orthorhombic hafnium disilicide (Cmcm), silicon monovacancy / RPBE (remark: the same calculation in r2SCAN missed its lab check on diffusion in compounds) / effective formation energy (stoichiometric crystal at 300 °C) 0.57 eV
freestanding monolayer 2H-WSe₂ with N₂ at the Se site / HSE06 (remark: the same atoms are lower as another defect; not checked against measurements) / formation energy when neutral (from N2 gas and solid Se) 3.59 eV
cation–anion co-doped tetragonal ZrO₂ (P42/nmc) with La on 6.25% of cation sites and F on 3.12% of anion sites, stress-free, one quasi-random Zr30La2O62F2 cell / r²SCAN+rVV10 / density 6.097 g/cm³ / effective polar phonon frequency 205 cm-1
gas-phase ligand exchange between B(CH₃)₃ and Si₂H₆ to form BH(CH₃)₂ and CH₃SiH₂SiH₃ / transition-state theory with Eckart tunneling on r²SCAN-D4//ωB97X-D3(BJ) (remark: not checked against measurements) / log10 of the rate constant in cm³ molecule⁻¹ s⁻¹ (100 °C, high-pressure limit) -30.1 / log10 of the rate constant in cm³ molecule⁻¹ s⁻¹ (200 °C, high-pressure limit) -26.9 / log10 of the rate constant in cm³ molecule⁻¹ s⁻¹ (300 °C, high-pressure limit) -24.7 / log10 of the rate constant in cm³ molecule⁻¹ s⁻¹ (400 °C, high-pressure limit) -23.2
the gas-phase dissociative electron attachment e⁻ + PbCl3 → PbCl2⁻ + Cl / B2GP-PLYP-D3(BJ)//ωB97X-D3(BJ) (remark: not checked against measurements) / thermochemical threshold energy at 0 K -0.76 eV
CHCH₂OH_ads on ruthenium (0001) / rev-vdW-DF2 (remark: this method missed its lab check) / formation energy (against CH4(g), H2O(g) and H2(g)) 1.54 eV
tetragonal tungsten disilicide (I4/mmm), isolated [100] nanowire with a diameter of 1.65 nm, made, 51 atoms per repeat, as W17Si34 / r2SCAN (remark: this method missed its lab check on elements' work functions; magnetic here, unlike the bulk, perhaps spuriously) / work function 4.62 eV
non-crystalline InGaZnO₄, In atom (neighbours O at 2.11, 2.15, 2.21 and 2.37 Å; H at 1.73 Å; nearest metal Zn at 3.06 Å; 1.73 Å from the defect) at interstitial H (charge -1; as H on metal; nearest metals In at 1.7 Å, Ga at 2.4 Å, In at 2.6 Å, In at 3.1 Å and In at 3.2 Å) / LAK ΔSCF on r²SCAN geometries (remark: not checked against measurements; a learned potential made the glass; usually not the lowest form at this charge; without the cell's charged background, about 0.2 eV higher per unit of positive charge) / core-level In 3d binding-energy shift (relative to its element's mean in the defect-free film) -0.16 eV